{"compound": "Sr₂MgIr₄Sb₃", "space_group": "C222", "system": "platinum atom occupying an iridium lattice site (PtIr) (site 1 of 3), 1 in 12", "method": "LDA", "remark": "doubtful: it includes the strain energy of another functional's geometry", "substitution energy [eV]": -0.35}
{"compound": "SrAg₆In₄", "space_group": "P3", "system": "germanium atom occupying an indium lattice site (GeIn) (11-fold site), 1 in 12", "method": "GGA-PBEsol", "substitution energy [eV]": 0.28}
{"compound": "Ca₃Ag₃Ga", "space_group": "P1̄", "system": "mercury atom occupying a gallium lattice site (HgGa), 1 in 4", "method": "r²SCAN", "substitution energy [eV]": 0.00}
{"compound": "Ti₃Ta₂Al₂C₃", "space_group": "R3m", "system": "zinc atom occupying an aluminum lattice site (ZnAl) (next to 6 Al, 3 Ta and 3 Ti), 1 in 8", "method": "GGA-PBEsol", "substitution energy [eV]": 0.64}
{"compound": "RbICl", "space_group": "P1̄", "system": "barium atom occupying a rubidium lattice site (BaRb), 1 in 10", "method": "BEEF-vdW", "remark": "doubtful: it includes the strain energy of another functional's geometry", "substitution energy [eV]": -1.91}
{"compound": "rhombohedral molybdenum diboride", "system": "zinc atom occupying a molybdenum lattice site (ZnMo), 1 in 8", "method": "PET-OMat-S (machine-learned potential)", "substitution energy [eV]": 3.16}
{"compound": "β-MoGe2", "space_group": "I4/mmm", "system": "Pt substituting for Ge, 1 in 18", "method": "r2SCAN+SOC", "substitution energy [eV]": 1.29}
{"compound": "CdZn₃Se₃Te", "space_group": "R3m", "system": "indium atom occupying a cadmium lattice site (InCd), 1 in 4", "method": "HSE", "remark": "doubtful: it includes the strain energy of another functional's geometry", "substitution energy [eV]": 1.38}
{"compound": "Sr3GeO", "space_group": "Imma", "system": "Bi substituting for Ge, 1 in 8", "method": "LDA", "remark": "doubtful: it includes the strain energy of another functional's geometry", "substitution energy [eV]": -0.59}
{"compound": "ordered Cd₀.₇₅Zn₀.₂₅S", "space_group": "R3m", "system": "indium atom occupying a zinc lattice site (InZn), 1 in 4", "method": "PET-MAD-S 1.6 (machine-learned potential)", "substitution energy [eV]": 0.65}
{"compound": "TiNb₂C₂", "space_group": "C2/c", "system": "phosphorus atom occupying a carbon lattice site (PC), 1 in 12", "method": "r2SCAN+SOC", "remark": "doubtful: it includes the strain energy of another functional's geometry", "substitution energy [eV]": 1.19}
{"compound": "Ba₂Au₂SnAs", "space_group": "P6̄m2", "system": "zinc atom occupying an arsenic lattice site (ZnAs), 1 in 4", "method": "PET-OMAD-S (machine-learned potential)", "substitution energy [eV]": 1.24}
{"compound": "Rh₃CuGa₄", "space_group": "C2/m", "system": "cobalt atom occupying a rhodium lattice site (CoRh) (12-fold site), 1 in 12", "method": "MACE-MPA-0 (machine-learned potential)", "remark": "doubtful: it relaxed to a cell whose proportions differ from the given one's by over 8%", "substitution energy [eV]": 0.81}
{"compound": "La4CuZn", "space_group": "P4/mmm", "system": "Ni substituting for Cu, 1 in 4", "method": "r2SCAN-L", "remark": "doubtful: it includes the strain energy of another functional's geometry", "substitution energy [eV]": -0.04}
{"compound": "TaMo₃S₄Se₄", "space_group": "P1", "system": "phosphorus atom occupying a selenium lattice site (PSe) (site 3 of 4), 1 in 8", "method": "r2SCAN+D3(BJ)", "substitution energy [eV]": 1.38}
{"compound": "W6PtNi", "space_group": "P4/mmm", "system": "Fe substituting for Ni, 1 in 4", "method": "PET-OMat-S (machine-learned potential)", "substitution energy [eV]": 0.51}
{"compound": "spinel magnesium orthogermanate", "system": "cadmium atom occupying a germanium lattice site (CdGe), 1 in 8", "method": "PET-OMat-S (machine-learned potential)", "substitution energy [eV]": 6.02}
{"compound": "Y₄CuSeS₂", "space_group": "P2/m", "system": "tellurium atom occupying a selenium lattice site (TeSe), 1 in 4", "method": "PET-OMat-S (machine-learned potential)", "substitution energy [eV]": 1.24}
{"compound": "MgNiO2", "space_group": "Pmmm", "system": "Fe substituting for Ni, 1 in 8", "method": "r²SCAN", "substitution energy [eV]": 0.06}
{"compound": "Hf₂PdCu", "space_group": "P4/mmm", "system": "zirconium atom occupying a hafnium lattice site (ZrHf), 1 in 16", "method": "GGA-PBEsol", "substitution energy [eV]": -0.02}
{"compound": "LaRhNiSi2", "space_group": "I-4m2", "system": "Al substituting for Ni, 1 in 5", "method": "PET-OMat-S (machine-learned potential)", "substitution energy [eV]": 0.25}
{"compound": "ZrTiPd2Cu2In2", "space_group": "P-4m2", "system": "Nb substituting for Zr, 1 in 4", "method": "MACE-MPA-0 (machine-learned potential)", "substitution energy [eV]": 1.32}
{"compound": "Ti₄Ni₇Ge₆", "space_group": "Im3̄m", "system": "manganese atom occupying a nickel lattice site (MnNi) (6-fold site), 1 in 14", "method": "GGA-PBEsol", "substitution energy [eV]": -0.17}
{"compound": "GaAlP2", "space_group": "P3m1", "system": "B substituting for Al (site 3 of 4), 1 in 16", "method": "GGA-PBEsol", "substitution energy [eV]": 1.72}